formula & space group & system & theory & remark & result \\
\hline
clean TiN(100) & - & reaction [C2H5O]* + Hf(NMe2)4 → NMe2* + [C2H5O]Hf(NMe2)3 (Hf(NMe2)4 = tetrakis(dimethylamido)hafnium) at a full inhibitor layer of ethanol (bound by EtOH → C2H5O* + ½ H2; 6.7 per nm²), less one molecule per cell,, 1.78 nm² cell, gas at 10 Pa & transition-state theory on optB88-vdW//r²SCAN+rVV10 & not checked against measurements; other bonds change too; with estimated vibrations & log10 of the reverse rate constant in s⁻¹ (250 °C) -8.5 \\
an O vacancy in amorphous In-Ga-Zn oxide (In:Ga:Zn = 1:2:1) & - & 171-atom sample no. 7, Fermi level at the conduction band minimum, against ½O2 & HISS & a learned potential made the glass; not checked against measurements & lowest formation energy plus long-range migration barrier (charge +2) 5.07 eV \\
CoSi2 & Fm-3m & S on Co's site & RPBE + defect scattering theory & not checked against measurements & residual resistivity in the dilute limit 12.4 μΩ cm per at.% \\
P in place of one Cu atom 4.1 Å below the Cu(111) surface & - & - & BEEF-vdW on rescaled rev-vdW-DF2 geometries & the same calculation in rev-vdW-DF2 missed its lab check on pure metals & substitution energy (P taken from gaseous PH3 minus 3/2 H2, Cu returned to solid Cu) 0.04 eV \\
the gas-phase dissociative electron attachment e⁻ + ZrClI → ZrI⁻ + Cl & - & - & CCSD(T)//ωB97X-D3(BJ) & not checked against measurements & thermochemical threshold energy at 0 K 4.01 eV \\
Al$_{0.67}$Sc$_{0.33}$N in the sodium chloride structure with Mg occupying 8.33% of the cation positions and O occupying 8.33% of the anion positions & - & stress-free, one quasi-random Al28Sc16Mg4N44O4 cell & HSE06 on r²SCAN+rVV10 geometries & the same calculation in r2SCAN+rVV10 missed its lab check & energy relative to the wurtzite phase 88.2 meV per formula unit \\
clean h-La$_2$O$_3$(0001) surface & - & surface O atom (bonded to 4 La; 1.0 Å below the adsorbate-free surface's top heavy atom) beside the adsorbed product of the step SiMe3(NMe2) → SiMe3* + NMe2*, coverage 0.83 per nm² & HSE06 ΔSCF on r²SCAN+rVV10 geometries & its lab check passed, but had no case like this; the product may have lower forms; a little less sure, as it converged slowly & core-level O 1s binding energy (from the vacuum level of the adsorbate-free surface, calibrated to one measured line) 532.91 eV \\
isolated slab with 8 metal-atom layers built from bulk ferroelectric Pca21 HfO$_2$ in the (110) orientation & - & polar axis c, with 1 NH3 taken up on each face per 36 Å² cell & one-shot HSE06 on r²SCAN+rVV10 orbitals and geometries & this method missed its lab check; sensitive to the arrangement of H; the k-mesh can miss a band edge & ionisation energy (from the bulk band edge, mean of both faces) 7.08 eV \\
Co at the Σ11 [1$\bar{1}$0] symmetric tilt grain boundary with (113) boundary plane in fcc Rh & - & 1.19 solute atoms per nm² & RPBE & the same calculation in r2SCAN missed its lab check & segregation energy from its most stable site in bulk Rh (negative if bound) (most stable site) -0.08 eV \\
hydroxylated α-Al$_2$O$_3$(0001) surface with 15.3 bridging OH groups per nm² & - & surface O atom (bonded to H and 2 Al, and to Hf of the adsorbate; 0.1 Å above the adsorbate-free surface's top heavy atom) beside the adsorbed product of the step O-H* + O-HfCl3* → (O)2HfCl2* + HCl (earlier: HfCl4 binds at O-H and loses Cl as HCl), coverage 0.73 per nm² & r²SCAN on r²SCAN+rVV10 geometries & the product may have lower forms & Bader charge of O (ground state) -1.45 e; Bader charge of O (with the core hole, counting its charge) -0.90 e \\
isolated neutral N–Cl diatomic system & - & lowest electronic state found, head-on collision, by centre-of-mass energy & scalar-relativistic MP2 & not checked against measurements & distance of closest approach (at 1000 eV) 0.3229 Å; distance of closest approach (at 3000 eV) 0.1929 Å \\
clean ruthenium (0001) versus OH-terminated amorphous HfO$_2$ (6.7 OH/nm²) & - & initial uptake of MoO2Cl2 after the inhibitor butylphosphonic acid (100 Pa; a full layer wherever it stays), precursor at 10 Pa & transition-state theory on optB88-vdW//r²SCAN+rVV10 (no better than guessing on published processes) & r2SCAN+rVV10 missed its lab check on sticking probabilities; first steps on ideal surfaces, not a film's selectivity; one patch of a glass that a learned potential made; the limits are for a further step that takes 1 s or no time; this approach missed its lab check on selectivity; uptake on HfO2 is rough & lower limit of log10 of the uptake rate on Ru(0001) over that on HfO2 (250 °C) -9.3; upper limit of log10 of the uptake rate on Ru(0001) over that on HfO2 (250 °C) 2.1 \\
ion-pair production in the gas phase (e + RuH(CO) → Ru(CO)⁺ + H⁻ + e) & - & - & CCSD(T)//ωB97X-D3(BJ) & not checked against measurements & thermochemical threshold energy at 0 K 9.68 eV \\
YSi & #63 & nitrogen interstitial & r2SCAN meta-GGA & - & relaxation volume (192-site supercell) 5.1 Å³; distance from the defect atom to the nearest Si atom 1.92 Å; Bader charge of the N defect atom -1.94 e \\
clean cobalt (0001) versus OH-terminated amorphous SiO$_2$ (4.1 OH/nm²) & - & initial uptake of tricarbonyl(trimethylenemethane)ruthenium after the inhibitor (dimethylamino)trimethylsilane (100 Pa; a full layer wherever it stays), precursor at 10 Pa & transition-state theory on rev-vdW-DF2//r²SCAN+rVV10 (no better than guessing on published processes) & this method missed its lab check on sticking probabilities; first steps on ideal surfaces, not a film's selectivity; one patch of a glass that a learned potential made; the limits are for a further step that takes 1 s or no time; the reference surface relaxed to a lower form; the slab has a lower form; this approach missed its lab check on selectivity; uptake on Co(0001) is rough; uptake on SiO2 is rough & lower limit of log10 of the uptake rate on Co(0001) over that on SiO2 (150 °C) 31.8; lower limit of log10 of the uptake rate on Co(0001) over that on SiO2 (250 °C) 30.7; upper limit of log10 of the uptake rate on Co(0001) over that on SiO2 (150 °C) 37.1; upper limit of log10 of the uptake rate on Co(0001) over that on SiO2 (250 °C) 36.2 \\
bare W(110) & - & reaction MoO2Cl2 → MoOCl2* + O* at a full inhibitor layer of butylphosphonic acid (bound by BuPO3H2 → PC4H10O3* + ½ H2; 5.4 per nm²), 1.48 nm² cell, gas at 10 Pa & transition-state theory on r²SCAN+rVV10 & not checked against measurements; a higher saddle may lie on the way; from a constrained structure, not a true saddle; other bonds change too; the inhibitors move aside, over an unknown barrier; the top may be a constrained point on the way into the layer; with estimated vibrations & log10 of the reverse rate constant in s⁻¹ (400 °C) -2.5 \\
gaseous BCl2(AsH3) & - & name: (arsine)dichloroboron & ωB97M-V//ωB97X-D3(BJ) & - & change in the cation's energy on relaxing from the neutral's geometry -0.60 eV; change in the anion's energy on relaxing from the neutral's geometry -0.96 eV \\
gaseous Rh(PF3)⁻ & - & singlet, anion of: (trifluorophosphine)rhodium & r²SCAN-D4//ωB97X-D3(BJ) & - & electronic energy of the triplet relative to the singlet 0.57 eV \\
Pt(111) clean surface & - & reaction SiMe3* → SiMe2* + Me* (further dissociation; following SiMe3(NMe2) → SiMe3* + NMe2*; the grafted Si is bonded to one Pt of the surface), 1.07 nm² cell & rev-vdW-DF2//r²SCAN+rVV10 & not checked against measurements; its electronic state is in doubt & activation barrier (from the start of the path) 0.57 eV; reverse barrier 0.32 eV \\
interstitial H in amorphous In-Ga oxide (In:Ga = 1:2) & - & 180-atom sample no. 6 & r2SCAN meta-GGA & a learned potential made the glass; not checked against measurements; the RPA puts such levels lower in energy & transition level below conduction band (+1/-1, between each charge's most stable site, counting only the hydride at -1) -0.78 eV; transition level below conduction band (+1/-1, between each charge's most stable site) -0.57 eV \\
SiO$_2$ & #152 & α-quartz structure, in tension along [0001], other stresses relaxed & r2SCAN meta-GGA & not checked against measurements; in r2SCAN an instability sets in before the peak; the crystal gives way abruptly & engineering tensile strain at the peak stress 47.5 % \\
gadolinium-doped wurtzite GaN (50% of cation sites) & - & stress-free, one quasi-random Ga24Gd24N48 cell, single domain & r²SCAN+rVV10 & this method missed its lab check; uncertain, as one strain is very soft & piezoelectric constant d33 36.4 pm/V; piezoelectric constant d31 -17.6 pm/V; piezoelectric constant d15 -2.2 pm/V \\
reactant-side complex (gas-phase protolysis, MoO$_2$Cl$_2$ + CH$_3$OH → MoO$_2$(CH$_3$O)Cl + HCl) & - & singlet & PBE0-D3(BJ)//ωB97X-D3(BJ) & not checked against measurements & enthalpy at 298 K relative to the separated reactants -41.4 kJ/mol \\
In-Zn-O in the amorphous phase (In:Zn at. ratio 1:3) & - & Zn atom (bonded to 4 O at 1.95 to 2.04 Å) (the higher in coupling of 2 such), defect-free, quenched sample 1 & LAK on r²SCAN geometries & such values missed their lab check; a learned potential made the glass & quadrupole coupling C_Q of ⁶⁷Zn 46.4 MHz \\